Computed values

amorphous HfO2 with 6.7 OH per nm², reaction O-H* + HfCl4 → O-HfCl3* + HCl at a full inhibitor layer of aniline (bound by aniline + OH* → C6H6N* + H2O; 4.2 per nm²), less one molecule per cell,, 1.19 nm² cell, gas at 10 Pa
functional: transition-state theory on r2SCAN+rVV10
remark: not checked against measurements; from a constrained structure, not a true saddle; one patch of a glass that a learned potential made; the top may be a constrained point on the way into the layer; with estimated vibrations
log₁₀ of the net reaction rate per surface site (s⁻¹) at 150 °C, side reactions ignored: 3.9
log₁₀ of the net reaction rate per surface site (s⁻¹) at 250 °C, side reactions ignored: 3.1
log₁₀ of the net reaction rate per surface site (s⁻¹) at 350 °C, side reactions ignored: 2.5

pristine TiN(100), MoCl5 adsorbed on a full inhibitor layer of butylsilane (bound by SiH3(nBu) → SiC4H11* + ½ H2; 5.6 per nm²), less one molecule per cell,, 1.78 nm² supercell
functional: optB88-vdW//r2SCAN+rVV10
remark: not checked against measurements; the adsorbed precursor is ionized, so this holds only at about one per cell
adsorption energy of the intact molecule, negative when bound: -1.18 eV